ZrTi2N3 (P-3m1)
functional: PET-OMat-S (machine-learned potential)
E_form: -1.75 eV atom⁻¹

rhombohedral AlBiO3 (R3c, no. 161)
functional: PBE+D3
remark: doubtful: it includes the strain energy of another functional's geometry
E_form: -2.01 eV atom⁻¹